Computed values

Task: estimate the HSE06 on r2SCAN geometries result for germanium on the silicon site at the undissociated 60° dislocation in Si (silicon) (Fd-3m) (Burgers vector 1/2⟨110⟩, line along ⟨110⟩, glide plane (111), core structure: glide set, with a 5/7 ring and its core atoms paired along the line, one defect per 15.4 Å of line) (remark: the same calculation in r2SCAN missed its lab check).
Answer: binding energy to the dislocation (positive if they attract, Fermi level 0.23 eV above the valence band) 0.17 eV and binding energy to the dislocation (positive if they attract, Fermi level 0.73 eV above the valence band) 0.17 eV

Task: estimate the HSE06 on r2SCAN geometries result for Si on Ga's site at the P core of the 90° Shockley partial in GaP (F-43m) (Burgers vector 1/6⟨112⟩, line along ⟨110⟩, glide plane (111), core structure: glide set, with the double-period reconstruction, one defect per 15.4 Å of line) (remark: the same calculation in r2SCAN missed its lab check in Si; includes the potential of a charged line, which depends on the cell).
Answer: binding energy to the dislocation (positive if they attract, Fermi level at mid-gap, charge -1 at the core and +1 in the bulk) 0.17 eV and binding energy to the dislocation (positive if they attract, charge +1) 0.06 eV

Task: estimate the r²SCAN result for Fe_Al at an (a+c)-type threading mixed dislocation in AlN (aluminum nitride) (P63mc) (slip vector 1/3⟨11-23⟩, slip plane (1-100), line sense [0001], minimum-energy core found, single defect in a cell 10.0 Å long along the line) (remark: this method missed its lab check in Si; may not be converged with the cell's size).
Answer: binding energy to the dislocation (positive if they attract, Fermi level 0.9 eV above the valence band) 1.62 eV and binding energy to the dislocation (positive if they attract, Fermi level 3.58 eV above the valence band) 2.01 eV

Q: What does r²SCAN give for substitutional Mg on the Al site at the Al-core 90° Shockley partial in AlAs (aluminum arsenide) (F-43m) (Burgers vector 1/6⟨112⟩, line along ⟨110⟩, glide plane (111), core structure: glide set, with the double-period reconstruction, one defect per 16.1 Å of line) (remark: this method missed its lab check in Si; includes the potential of a charged line, which depends on the cell)?
A: The binding energy to the dislocation (positive if they attract, Fermi level at mid-gap, charge +1 at the core and -1 in the bulk) is 0.64 eV and the binding energy to the dislocation (positive if they attract, charge -1) is 0.13 eV.

Task: estimate the HSE06 on r2SCAN geometries result for Mg_Si at the C-core 30° Shockley partial in the basal plane of SiC (silicon carbide) (P63mc) (4H polytype, Burgers vector 1/3⟨1-100⟩, line along ⟨11-20⟩, glide plane (0001), core structure: glide set, with its core atoms paired along the line, one defect per 12.3 Å of line) (remark: the same calculation in r2SCAN missed its lab check in Si).
Answer: binding energy to the dislocation (positive if they attract, Fermi level at mid-gap, charge -1 at the core and -2 in the bulk) 1.03 eV, binding energy to the dislocation (positive if they attract, charge 0) 1.66 eV, binding energy to the dislocation (positive if they attract, charge -1) 1.45 eV and binding energy to the dislocation (positive if they attract, charge -2) 0.76 eV

Q: What does r²SCAN give for B dopant on the Ge lattice site at the Shockley partial with 90° between its line and Burgers vector in Ge (germanium) (Fd-3m) (Burgers vector 1/6⟨112⟩, line along ⟨110⟩, glide plane (111), core structure: glide set, with the single-period reconstruction, one defect per 16.1 Å of line) (remark: this method missed its lab check in Si)?
A: The binding energy to the dislocation (positive if they attract, charge -1) is 0.40 eV.

Q: What does r²SCAN give for Cu interstitial at the c-screw threading dislocation of GaN (gallium nitride) (P63mc) (b = [0001], line direction [0001], lowest-energy core found, one defect every 10.4 Å along the line) (remark: this method missed its lab check in Si)?
A: The binding energy to the dislocation (positive if they attract, charge +1) is 3.39 eV.

Task: estimate the HSE06 on r2SCAN geometries result for the carbon vacancy at the pure-edge Lomer dislocation in C (carbon) (Fd-3m) (Burgers vector 1/2⟨110⟩, line along ⟨110⟩, glide plane (001), core structure: 5/7 ring, one defect per 10.1 Å of line) (remark: the same calculation in r2SCAN missed its lab check in Si; the crystal between the cell's cores is strongly sheared).
Answer: binding energy to the dislocation (positive if they attract, Fermi level 0.03 eV above the valence band) 2.21 eV and binding energy to the dislocation (positive if they attract, Fermi level 4.49 eV above the valence band) 3.42 eV